Crystal  Symmetry  Case  Theory  Remark  Average Fermi velocity [×10⁵ m/s]
cubic TlHg  Pm3̄m  after r2SCAN structural relaxation  DFT (r2SCAN)  -  12.4
cubic TlPd₃H  Pm3̄m  after r2SCAN structural relaxation  DFT (PBEsol)  -  6.72
LuNi2B2C  I4/mmm  r2SCAN structure  r²SCAN + SOC  -  4.44
Hf5Sn3  P63/mcm  r2SCAN structure  hybrid DFT (HSE06)  -  4.50
hexagonal PbZr₂C  P6₃/mmc  after r2SCAN structural relaxation  r²SCAN + SOC  -  6.56
orthorhombic InBa  Cmcm  DFT-r2SCAN optimised structure, c0 < a0 < b0  DFT (r2SCAN)  -  5.01
orthorhombic Ba₂NaO  Cmme  geometry optimized at the r²SCAN level, axis convention a < c < b  DFT (r2SCAN)  without dispersion, so weakly bound layers or chains may lie too far apart  4.64
cubic Ir₃ScB  Pm3̄m  after r2SCAN structural relaxation  DFT (r2SCAN)  -  4.72
ScPt2Si  Cmcm  r2SCAN structure, axes a < c < b  r²SCAN + SOC  -  5.93
orthorhombic OsScB₂  Pnma  DFT-r2SCAN optimised structure, b0 < a0 < c0  DFT (PBEsol)  -  2.42
Al  Fm-3m  r2SCAN structure  DFT (r2SCAN)  -  16.6
tetragonal AlNaGe  P4/nmm  after r2SCAN structural relaxation  DFT (PBEsol)  -  4.80
monoclinic ReGe₂  C2/m  r2SCAN-optimized geometry with lattice parameters b < c < a  DFT (PBEsol)  -  2.58
hexagonal Zr₅Sb₄  P6₃/mcm  after r2SCAN structural relaxation  DFT (PBEsol)  -  3.55
orthorhombic Pt₂Mo  Immm  r2SCAN-optimized geometry with lattice parameters a < b < c  DFT (r2SCAN)  the lattice has imaginary phonons at 295 K in one or more functionals  6.33
orthorhombic GaPtLu  Pnma  DFT-r2SCAN optimised structure, b0 < a0 < c0  LAK  -  6.13
TiNi2Cu  Pmmn  r2SCAN structure, axes a < c < b  hybrid DFT (HSE06)  -  5.83
cubic Ru₇Sc₄Ge₆  Im3̄m  after r2SCAN structural relaxation  DFT (r2SCAN)  -  2.48
hexagonal GaPtHf  P6̄2c  after r2SCAN structural relaxation  DFT (PBEsol)  -  2.64
rhombohedral Sn₄Li₅Na₂  R3̄m  after r2SCAN structural relaxation  hybrid DFT (HSE06)  -  6.99
hexagonal Rh₆MgAs₄  P6̄m2  after r2SCAN structural relaxation  DFT (r2SCAN)  -  3.49
Ni3Sn-type lanthanum trialuminide  -  after r2SCAN structural relaxation  LAK  -  6.24
ThCr2Si2-type Rh₂SrAs₂  -  after r2SCAN structural relaxation  r²SCAN + SOC  -  5.03
hexagonal NbSnS₂  P6₃/mmc  after r2SCAN structural relaxation  DFT (PBEsol)  -  8.71